Simulation summary

Formula & Space group & Theory & Elastic-constant Debye temperature TD [K] \\
\hline
In3Ga2Sb2As3 & Cm & MACE-MPA-0 (machine-learned potential) & 217.1 \\
orthorhombic In2Ga2As3Sb & Fmm2 & SevenNet-0 (machine-learned potential) & 205.2 \\
hexagonal SrSi4O9 & P-6c2 & PBEsol & 669.4 \\
hexagonal KYS2 & P63/mmc & PBEsol & 341.2 \\
TaZnAl2 & I4/mmm & r²SCAN & 455.0 \\
RaSnCl6 & R-3 & r²SCAN & 186.3 \\
orthorhombic NiAl2Cu3 & Pmmm & r²SCAN & 441.0 \\
tetragonal CoAg6Al & P4/mmm & PET-OMat-S (machine-learned potential) & 224.1 \\